## BeMg₃TeS₃ (space group Cm, no. 8)
DFT-r2SCAN results
formation energy per atom: -1.26 eV/atom

## Ti₂CuAl₈ (space group P4/mmm, no. 123)
SevenNet-0 (machine-learned potential) results
formation energy per atom: -0.38 eV/atom

## Ag2CuSiS4 (space group I-4)
DFT-PBEsol results
formation energy per atom: -0.36 eV/atom

## NiPdAu₂Sn₈ (space group I4/mmm, no. 139)
DFT (LDA) results
remark: doubtful: it includes the strain energy of another functional's geometry
formation energy per atom: -0.22 eV/atom

## Pb3S2Se (space group P-3m1)
DFT-r2SCAN results
formation energy per atom: -0.69 eV/atom

## Hf₂Ti₂O (space group P3̄m1, no. 164)
LAK results
formation energy per atom: -1.05 eV/atom

## ZnIn₃AsTe₄ (space group P1, no. 1)
r²SCAN+D3(BJ) results
formation energy per atom: -0.45 eV/atom

## MgVI3Br (space group C2/m)
HSE06+D3(BJ) results
formation energy per atom: -1.52 eV/atom

## Ag₆Au₂TeSe₃ (space group R3, no. 146)
DFT-HSE06 results
formation energy per atom: -0.15 eV/atom

## double perovskite Ba₂ScNbO₆ (space group Fm3̄m, no. 225)
DFT (LDA) results
remark: doubtful: it includes the strain energy of another functional's geometry
formation energy per atom: -3.51 eV/atom

## TaAu (space group P4/nmm, no. 129), superlattice with 2/2 periodicity
DFT-PBEsol results
formation energy per atom: -0.10 eV/atom

## AuGaS2 (space group I-42m)
DFT-PBEsol results
formation energy per atom: -0.38 eV/atom

## Hf₂WSb (space group P4/mmm, no. 123)
PET-OMat-S (machine-learned potential) results
formation energy per atom: -0.17 eV/atom

## CuAgGeS₂Te (space group Cm, no. 8)
N12 results
formation energy per atom: -0.18 eV/atom

## Mg₄AsPN₆ (space group Cm, no. 8)
PET-OMat-S+D3(BJ) (machine-learned potential) results
formation energy per atom: -0.87 eV/atom

## La₂Y₂PSbBi₂ (space group P2/m, no. 10)
PET-MAD-S 1.6 (machine-learned potential) results
formation energy per atom: -1.38 eV/atom

## HfCuSn (space group P4/nmm, no. 129)
optPBE-vdW results
formation energy per atom: -0.17 eV/atom

## CSi₉ (space group Imm2, no. 44)
LAK results
remark: doubtful: it includes the strain energy of another functional's geometry
formation energy per atom: 0.13 eV/atom

## Ta₂W₃Ge (space group R3̄m, no. 166)
DFT-r2SCAN results
formation energy per atom: -0.04 eV/atom

## In3NSb2 (space group I-4m2)
vdW-DF-cx results
remark: doubtful: it includes the strain energy of another functional's geometry
formation energy per atom: 0.17 eV/atom

## TaCr₂N (space group Cmmm, no. 65)
DFT-HSE06 results
formation energy per atom: 0.15 eV/atom

## Mo2TiS5Se (space group Cm)
rVV10 results
formation energy per atom: -0.95 eV/atom

## RbTlSb₂S₄ (space group C2, no. 5)
DFT-r2SCAN results
formation energy per atom: -0.64 eV/atom

## α-FeSi₂
DFT-HSE06 results
formation energy per atom: -0.04 eV/atom
expt.: formation enthalpy = -77.8 kJ/mol, or -0.269 eV/atom (tetragonal)

## Pd₇Zn (space group I4/mmm, no. 139)
MS-B86bl results
formation energy per atom: -0.17 eV/atom

## AgCr2BiCl8 (space group I422)
DFT-HSE06 results
remark: not the ground state
formation energy per atom: -1.11 eV/atom

## Cu₂Rh₃Al₅ (space group P4/mmm, no. 123)
DFT-HSE06 results
remark: doubtful: it includes the strain energy of another functional's geometry
formation energy per atom: -0.90 eV/atom

## Cu₂TlAlS₃Se (space group P1, no. 1)
DFT-HSE06 results
formation energy per atom: -0.62 eV/atom

## YTiSe (space group P4/nmm, no. 129)
rSCAN results
remark: doubtful: it includes the strain energy of another functional's geometry
formation energy per atom: -1.20 eV/atom

## Lu₂ZrN₃ (space group P3̄m1, no. 164)
DFT-r2SCAN results
formation energy per atom: -2.06 eV/atom

## stannite-type Cu₂ZnSnSe₄
vdW-DF3-opt1 results
remark: doubtful: it includes the strain energy of another functional's geometry
formation energy per atom: -0.35 eV/atom
expt.: Cu2ZnSnSe4 (I-4): formation enthalpy = -391.91 kJ/mol (298 K, calorimetry from elements)

## ordered InP₀.₅As₀.₅ (space group C2/m, no. 12)
DFT-r2SCAN results
formation energy per atom: -0.24 eV/atom